[TASK] In3AlSb3As (space group Cm, no. 8): electron effective mass = 0.06 m₀
[GW (G0W0 from PBEsol)] Sc2O2S (space group P-3m1, no. 164), [0001] axis strained uniaxially by -1.5%: calculated bandgap = 4.0 eV